Task: estimate the AM05 result for Ga5N2P2As (R3m).
Answer: atomic volume 17.3 A^3/atom

Task: estimate the GW (G₀W₀@r2SCAN) result for CuAlSTe (Cc).
Answer: calculated electronic band gap 2.19 eV

Q: What does LAK give for Al3Ir3Ti2HfMg3 (Imm2) (remark: doubtful)?
A: The directional harmonic mean hole mass ⟨1/m_h*⟩⁻¹ is 0.725 m_e.

Task: estimate the SevenNet-l3i5+D3(BJ) (machine-learned potential) result for SbScS2Te (Cm).
Answer: G_Hill 16.74 GPa, E_Hill 44.09 GPa, highest Gamma-point phonon wavenumber of the calculated cell 292.1 cm⁻¹ and ν (Hill average) 0.317

Q: What does PBEsol give for ordered Mg0.5Zn0.5Au (P4/mmm) (remark: doubtful)?
A: The Fermi-surface average of v_F is 13.19 10⁵ m/s.

Q: What does PBEsol give for Sr2LaHfO6 (strontium lanthanum hafnium oxide) (C2/m)?
A: The B_0 is 112 GPa.

Task: estimate the LDA result for Ru3P2 (ruthenium phosphide) (P-3m1).
Answer: calculated electronic band gap 0.00 eV

Task: estimate the r2SCAN result for Pt2Na2P2S7O (Cm).
Answer: atomic volume 23.0 A^3/atom

Q: What does PBEsol give for V2AlC (R-3m)?
A: The atomic volume is 11.9 A^3/atom.

Q: What does r2SCAN+SOC give for TiHfNS (P-3m1)?
A: The calculated electronic band gap is 0.00 eV.

Q: What does PET-MAD-S 1.6 (machine-learned potential) give for K2TeBr4I2 (I4/m) (-3% biaxial strain in the (001) plane)?
A: The atomic volume is 35.7 A^3/atom.

Task: estimate the PET-OMAD-S (machine-learned potential) result for the Sr-Zr-Cu-Zn compound SrZrCu2Zn2 (P-3m1).
Answer: atomic volume 19.3 A^3/atom

Q: What does EAM (force field) give for hcp Au (P63/mmc) (+1% uniaxial strain along [11-20], other dimensions held)?
A: The lowest zone-centre optic mode frequency (negative when imaginary) is 54.13 cm⁻¹.

Q: What does PBEsol give for LaYMo2N6 (lanthanum yttrium molybdenum nitride) (Pm) (remark: doubtful)?
A: The ε_s is 25.5.

Q: What does r2SCAN give for MoNa2OF5 (I4mm)?
A: The max. atomic spin moment m_s is 0.533 μ_B.

Q: What does r2SCAN give for ordered Sn0.125Si0.375Ge0.5 (Pm)?
A: The lattice parameter a is 5.704 Å, the lattice constant b is 4.024 Å, the length of lattice vector c is 8.051 Å, the D_calc is 4.434 g/cm³, the mean NN distance is 2.422 Å and the conventional-cell β is 90.05 degrees.